Simulation summary

Formula; Space group; Case; experimental value; Functional; Result
Ir1 K2 Nd2 O7; R-3c; at 300 K; -; DFT (r2SCAN); "intragranular κ_lat along the a axis (grain size 100 nm) 1.7 W/m-K; intragranular κ_lat along the b axis (grain size 100 nm) 1.7 W/m-K; lattice thermal conductivity κL of an individual 100 nm crystallite along the c axis 2.4 W/m-K"
triniobium octabromide (Nb3Br8); P-3m1; -; Nb3Br8 (β, R-3m): density 5.404 g/cm³ (X-ray density); r2SCAN+rVV10; "energy above hull (E_hull) 0.0 meV atom⁻¹; E_coh per atom 4.05 eV atom⁻¹; ρ 5.37 g/cc"
As4 Cd2 Si1 Sn1; I-4; n-type conduction; -; HSE06 + spin-orbit coupling; "Seebeck coefficient S at T = 600 K and doping concentration 1e+18 cm⁻³ -242 uV/K; Seebeck coefficient S at T = 600 K and doping concentration 1e+19 cm⁻³ -93 uV/K"
S3 Se1 Si2; Cm; n-type conduction; -; HSE06 + spin-orbit coupling; "Seebeck coefficient S at T = 300 K and doping concentration 1e+18 cm⁻³ -536 uV/K; Seebeck coefficient S at T = 300 K and doping concentration 1e+19 cm⁻³ -338 uV/K; Seebeck coefficient S at T = 300 K and doping concentration 1e+20 cm⁻³ -152 uV/K; Seebeck coefficient S at T = 300 K and doping concentration 1e+21 cm⁻³ -38 uV/K"
thallium selenoiodide (Tl6SeI4); P4/mnc; -; -; r2SCAN+rVV10; "rms displacement of Tl along c at 298 K 0.170 Å; square root of the mean-square displacement (MSD) of Tl along an axis normal to c at 298 K 0.185 Å; rms displacement of Se along c at 298 K 0.132 Å; square root of the mean-square displacement (MSD) of Se along an axis normal to c at 298 K 0.141 Å; rms displacement of I along c at 298 K 0.187 Å; square root of the mean-square displacement (MSD) of I along an axis normal to c at 298 K 0.171 Å"
cinnabar-type mercury telluride; -; -; -; r2SCAN+rVV10 and r2SCAN; "C11 43.3 GPa; C12 11.6 GPa; C13 20.5 GPa; C33 50.9 GPa; C44 19.0 GPa; C14 10.0 GPa"
K2SnAs2S6; P-3; -; -; r2SCAN+rVV10; "one-dimensional rms displacement of K atoms at 298 K 0.169 Å; one-dimensional rms displacement of Sn atoms at 298 K 0.105 Å; one-dimensional rms displacement of As atoms at 298 K 0.117 Å; one-dimensional rms displacement of S atoms at 298 K 0.137 Å"
cochromite (cobalt chromite); -; -; -; PBEsol+U; "high-frequency relative permittivity 6.08; lattice contribution to the permittivity ε_latt 5.14; refractive index 2.47; double refraction 0.000; normal-incidence reflectance below the band gap 0.179; electronic dipole polarizability 10.8 Å³ per formula unit"
Ba1 Ge2 Li1; Pnma; holes; -; HSE06 + spin-orbit coupling; "Seebeck coefficient S at T = 600 K and doping concentration 1e+18 cm⁻³ 1 uV/K; Seebeck coefficient S at T = 600 K and doping concentration 1e+19 cm⁻³ 1 uV/K; Seebeck coefficient S at T = 600 K and doping concentration 1e+20 cm⁻³ 1 uV/K; Seebeck coefficient S at T = 600 K and doping concentration 1e+21 cm⁻³ -1 uV/K"
RbLiTeO3·2H2O; P1; -; -; DFT (r2SCAN); "vibrational Helmholtz energy A_vib at 50 K 143 meV atom⁻¹; vibrational Helmholtz energy A_vib at 100 K 140 meV atom⁻¹; vibrational Helmholtz energy A_vib at 200 K 129 meV atom⁻¹; vibrational Helmholtz energy A_vib at 298 K 111 meV atom⁻¹; vibrational Helmholtz energy A_vib at 600 K 28 meV atom⁻¹; vibrational Helmholtz energy A_vib at 1000 K -128 meV atom⁻¹"
ZnAl; R-3m; -; -; DFT (r2SCAN); "electron-phonon coupling strength 0.43; Σλ_ν/λ for the three lowest phonon branches (ν = 1–3) 30 %; superconducting critical temperature Tc 0.49 K; superconducting Tc from anisotropic theory 0.51 K; Tc (McMillan) 0.61 K; superconducting transition temperature from the Allen–Dynes formula 0.62 K"
F8 Mg1 Ni3; R-3m; -; -; r2SCAN+U+rVV10; "largest phonon frequency in the Brillouin zone 552 cm⁻¹; highest zone-center longitudinal optical phonon frequency 552 cm⁻¹; arithmetic mean of the phonon frequencies 305 cm⁻¹; first-moment Debye temperature 586 K; widest phononic band gap 0 cm⁻¹; zero-point vibrational energy (ZPVE) 56.8 meV atom⁻¹"